Formula	Symmetry	System	Functional	Result
tin(IV) selenide (SnSe<sub>2</sub>)	I-42d	temperature: 900, bands: hse06, carriers: holes, doping: 19	strained cells' levels (r2SCAN, without spin-orbit coupling)	hole deformation potential 1.7 eV
MoTi<sub>5</sub>B<sub>4</sub>C<sub>2</sub>N<sub>2</sub>	R-3m	-	r²SCAN	enthalpy of formation -1.16 eV per atom
La2Mn2O7	Fd-3m	-	r2SCAN+U	ω<sub>max</sub>(Γ) without LO-TO splitting 595 cm⁻¹; relative contribution of the strongest band to the total infrared intensity 56 %; IR intensity of the strongest mode 7789 km/mol per formula unit; volume-normalized sum of all IR mode intensities 102.39 km/mol per Å³; position of the strongest IR band 323 cm⁻¹
MoAg<sub>4</sub>O<sub>5</sub>	I-4	-	r2SCAN+U	magnetization M 0.00 Bohr magnetons per atom